We ran r2SCAN+rVV10//rev-vdW-DF2 on (CH₃)₂NNH₂(a) → N(CH₃)₂(a) + NH₂(a), TiN(100), N/Ti termination (remark: the same calculation in rev-vdW-DF2 missed its lab check) and found that its activation energy from the adsorbed reactant is 0.46 eV and its apparent activation energy relative to the gas-phase reactant is -0.84 eV.
We ran HSE06 ΔSCF on a Si atom (bonded to 4 Si at 2.33 to 2.36 Å; 2.6 Å from the defect's centre; 6.5 Å into the Si from the interface) at interstitial H (charge -1; 9.1 Å into the Si from the interface) in a stack of (001)Si/SiO₂ structure (model no. 2) (remark: atoms' shifts narrowly missed their lab check; one small model of the interface; the frozen core made Si's shifts 12% too large in test molecules) and found that its ΔEB(Si 2p) relative to the same atom in the defect-free system is -0.59 eV.
When SiC (polytype 3C, space group F-43m, dopant Al, Si-site dopant occupancy 6.25%, concentration 3.0×10²¹ cm⁻³) (periodic array of neutral dopants, at the undoped r2SCAN lattice, no spin-orbit coupling) is calculated with TASK on r2SCAN geometries (remark: the same calculation in HSE06 missed its lab check), the calculated Eg(charged) − Eg(neutral) for the undoped host with as many holes in jellium is 0.082 eV, the optical effective mass m*_opt of the dopant-free host with as many holes and a uniform neutralizing background is 0.704 mₑ and the unscreened plasma energy Ep of the host crystal with the same hole density compensated by jellium instead of dopant ions is 2.43 eV.
We ran RPBE-D3//r2SCAN+rVV10 on SOCl₂(ads) on bare monoclinic-phase ZrO₂(1̄11) (coverage 0.75 per nm², intact) (remark: not checked against measurements; at best metastable, as a reacted form is lower in r2SCAN+rVV10) and found that its E_slab+ads − E_slab − E_ads,free is -0.63 eV.
When the dissociation of MoOI* into MoO* and I* on Si-terminated hexagonal MoSi₂(101̄1) is calculated with r2SCAN+rVV10//rev-vdW-DF2 (remark: the same calculation in rev-vdW-DF2 missed its lab check), the activation energy from the adsorbed reactant is 0.83 eV.
When gaseous Sc(MeCp)2 (name: bis(methylcyclopentadienyl)scandium) is calculated with binary-encounter-Bethe (BEB) theory on Hartree-Fock orbitals with an ωB97M-V threshold (remark: not checked against measurements; Hartree-Fock's electronic state may differ from DFT's), the total electron-impact ionization cross section at 8 eV is 0.550 Å², the total electron-impact ionization cross section at 10 eV is 2.07 Å², the total electron-impact ionization cross section at 12 eV is 3.90 Å², the total electron-impact ionization cross section at 15 eV is 6.74 Å², the total electron-impact ionization cross section at 20 eV is 13.0 Å² and the total electron-impact ionization cross section at 30 eV is 22.3 Å².
We ran r²SCAN on an O atom (of a hydroxyl; neighbours Ga at 1.96 Å (which has 4 O), Zn at 2.03 Å (4 O), In at 2.48 Å (5 O); H at 0.983 Å; 0.98 Å from the defect) at interstitial H (charge -1; as a hydroxyl; nearest metals Zn at 2.3 Å, Ga at 2.4 Å, Zn at 2.6 Å, Ga at 2.7 Å and Zn at 2.7 Å) in InGaZnO₄ (amorphous) (remark: not checked against measurements; a learned potential made the glass; the structure isn't a minimum in HSE06; it may ionize in a larger cell; metals trap two of the electrons, and in HSE06 such forms are almost never as stable as charge +1; includes a lasting rearrangement of the glass; without the cell's charged background, about 0.2 eV higher per unit of positive charge; with the core hole its sign may differ) and found that its ΔEB(O 1s, initial state) with respect to the pristine-film O average is 1.11 eV and its change in the atom's initial-state O 1s binding energy on introducing the defect is 1.20 eV.
When Mn_Sn in rutile SnO₂ is calculated with r²SCAN, the QTAIM charge of the Mn atom with the defect in the 0 charge state is 2.06 e.
When P on O's site in wurtzite ZnO [P63mc] (neutral, 1 unpaired electron, 1e20 defects/cm³, 300 K, relaxation-time approximation) is calculated with r2SCAN + T-matrix and Boltzmann transport (remark: this method missed its lab check; leaves out scattering by the defect's spin or reorientation; the change in the bonds probably reaches beyond the atoms calculated), the frequency at which the cumulative κL reaches 50% of its total is 2.3 THz and the phonon mean free path at 50% cumulative thermal conductivity is 54 nm.
When a Ge_Si-Oᵢ pair in alpha-quartz SiO₂ (charge +1, spin 1/2, about C1 symmetry, nucleus: Ge with 4 O at 1.69 to 1.93 Å, part of the defect, 1.93 Å from the atom with the most spin) is calculated with DD-PBE0 on HSE06 geometries, the ⁷³Ge NQCC (eQV_zz/h) is -98.1 MHz and the spin density integrated over the atom's Voronoi cell is -0.003 electrons.
When Ru_Ga in Al₇GaN₈ [Cm, monoclinic] (an ordered alloy, in the growth that favours it most, with chemical potentials relative to the elements of -0.79 eV for Ru and -0.27 eV for Ga) is calculated with r2SCAN with HSE06 band edges (remark: not checked against measurements), the E_form at the VBM (q = +2) is 1.49 eV, the E_form at the VBM (q = +1) is 2.53 eV, the E_form at the VBM (q = 0) is 5.44 eV, the E_form at the VBM (q = -1) is 9.08 eV, the E_form at the VBM (q = -2) is 13.38 eV and the formation energy with the Fermi level at midgap is 5.15 eV.
When Bi⁻ formation from gaseous Bi(SiH₃) by electron attachment with loss of neutral SiH₃ is calculated with PBE0-D3(BJ)//ωB97X-D3(BJ) (remark: not checked against measurements), the 0 K thermochemical limit for the reaction is 0.93 eV.